DFT results

1. rhombohedral ordered KCl₀.₅Br₀.₅ (No. 166), Se-on-Cl substitution, 1 in 7: r2SCAN total spin moment per cell 0.998 μB, largest atomic spin magnetic moment 0.512 μB
2. rhombohedral ordered Mg₀.₅Cd₀.₅SnO₃ (No. 146), neutral vacant Sn site (site 2 of 2), 40-atom cell: PBE+D3 total spin moment per cell 4 μB, largest atomic spin magnetic moment 0.569 μB
3. monoclinic ordered Mg₀.₈Zn₀.₂O (No. 12), As-on-O substitution (next to 5 Mg and 1 Zn), 1 in 15: LAK total spin moment per cell 1 μB, largest atomic spin magnetic moment 0.370 μB
4. α-quartz silica, neutral vacant Si site, 27-atom cell: r2SCAN total spin moment per cell 4 μB, largest atomic spin magnetic moment 0.835 μB
5. wurtzite gallium nitride, neutral Ga antisite on the N site, under +0.75% of biaxial strain in the (0001) plane, 36-atom cell: r2SCAN (remark: doubtful: the cell isn't fully relaxed) total spin moment per cell 2 μB, largest atomic spin magnetic moment 0.225 μB
6. tetragonal ordered Na₀.₂₅Li₀.₇₅H₂N (No. 82), neutral vacant H site (site 2 of 2), 32-atom cell: vdW-DF-cx total spin moment per cell 1 μB, largest atomic spin magnetic moment 0.752 μB
7. orthorhombic Zr₃SiO₈ (No. 65), Bi-on-Zr substitution (site 2 of 2), 1 in 6: HSE06 (remark: doubtful) total spin moment per cell 0.000 μB, largest atomic spin magnetic moment 0.000 μB
8. Be3MgO4 (I-42m), Cu substituting for Mg, 1 in 8: r2SCAN total spin moment per cell 1 μB, largest atomic spin magnetic moment 0.654 μB
9. NiFeSb (R3m), Ag substituting for Ni, 1 in 8: PBEsol (remark: doubtful) total spin moment per cell 0.018 μB, largest atomic spin magnetic moment 2.946 μB
10. LiOH (lithium hydroxide), neutral vacant Li site in a sheet, 24-atom cell: SCAN total spin moment per cell 1 μB, largest atomic spin magnetic moment 0.208 μB
11. monoclinic ordered In₀.₃₇₅Ga₀.₅Al₀.₁₂₅N (No. 6), C-on-N substitution (site 4 of 8), 12.5% C: PBE (remark: doubtful) total spin moment per cell 0.268 μB, largest atomic spin magnetic moment 0.108 μB
12. hexagonal Mg₂Zr₃O₈ (No. 186), La-on-Zr substitution, 1 in 6: PBE total spin moment per cell 0.999 μB, largest atomic spin magnetic moment 0.358 μB
13. tetragonal ordered Sn₀.₅Si₀.₅O₂ (No. 113), neutral vacant Sn site, 24-atom cell: PBEsol+D3(BJ) (remark: doubtful: the moment doesn't fit the electron count, so bands are partly filled on this k-mesh) total spin moment per cell 3.861 μB, largest atomic spin magnetic moment 0.332 μB
14. triclinic ordered Sc₂Se₁.₅Te₁.₅ (No. 1), neutral vacant Se site (site 1 of 2), 30-atom cell: PBEsol (remark: doubtful: the moment doesn't fit the electron count, so bands are partly filled on this k-mesh) total spin moment per cell 1.176 μB, largest atomic spin magnetic moment 0.163 μB
15. beta-lithium nitride (No. 194), neutral H interstitial, 24-atom cell: PBEsol (remark: doubtful: the moment doesn't fit the electron count, so bands are partly filled on this k-mesh) total spin moment per cell 0.565 μB, largest atomic spin magnetic moment 0.064 μB
16. SnSi4C5 (P3m1), neutral C vacancy (site 4 of 5), 30-atom cell: PBE+D3(BJ) (remark: doubtful) total spin moment per cell 0.398 μB, largest atomic spin magnetic moment 0.082 μB